Compound & Case & Theory & Remark & d$_{max}$(Si-H) within the adsorbate [angstrom] & Intramolecular Si–Cl bond length of the adsorbed species [angstrom] \\
\hline
SiH$_3$Cl on silicon-terminated CoSi$_2$(111) with a pre-existing acetylacetonate (acac) coverage of 3.4 per nm² & 1.49 nm² cell, acac: acetylacetonate & rev-vdW-DF2 & the layer has a lower arrangement that the search missed & 1.49 & 2.08 \\